{"formula": "CrNiSi2", "sg": "No. 4", "xc": "r2SCAN", "maximum local magnetic moment [μB]": 1.62, "μ_0M_s [T]": 0.44, "magnitude of the spin polarization at the Fermi level [%]": 10, "energetic preference for ferromagnetism over the lowest-lying alternative ordering [meV per magnetic atom]": 18}
{"formula": "Re2Tc5Os2Ge", "sg": "No. 38", "xc": "r2SCAN", "ρ [g cm⁻³]": 15.33, "E_hull (compound itself excluded from the hull) [meV per atom]": 47, "cohesive energy of the solid [eV/atom]": 6.69, "DOS(EF) [per eV per atom]": 0.68}